Computed values

Formula, Case, Method, Remark, "Base-10 logarithm of the reaction probability per incident gas molecule at 300 °C, if not blocked by the layer"
H abstraction from SiH₄* forming SiH₃* and H* on Mo(110) functionalized with 1.7 acac per nm², "1.75 nm² cell, acac: acetylacetonate", harmonic transition-state theory on RPBE//rev-vdW-DF2, "the search may have missed a lower arrangement of the layer; no saddle, as the path falls straight to the products", 0.0
(CH₃)₃CNH₂(ads) → CH₃C(CH₂)(CH₃)NH₂(ads) + H(ads) on Ir(111) at a CH₂CHCH₂ precoverage of 2.9 nm⁻², simulation cell of 1.03 nm² in the surface plane, harmonic transition-state theory on RPBE//rev-vdW-DF2, "any barrier to entering the layer is left out; may be too fast, as any rise to the separated fragments isn't counted", -21.0
Ru(dmbd)(CO)₃* → Ru(CH₃C(CH)C(CH₂)CH₃)(CO)₃* + H* on Ru(0001) with 3.8 CO nm⁻² preadsorbed, "1.59 nm² cell, dmbd: 2,3-dimethylbutadiene", harmonic transition-state theory on RPBE//rev-vdW-DF2, "may be too fast, as any rise to the separated fragments isn't counted", -8.8
RhH(CO)₄(ads) → Rh(CO)₄(ads) + H(ads) on Rh(111) at a CO precoverage of 7.9 nm⁻², simulation cell of 1.01 nm² in the surface plane, harmonic transition-state theory on RPBE//rev-vdW-DF2, "only an estimate, as no saddle converged; may be too fast, as any rise to the separated fragments isn't counted", -8.0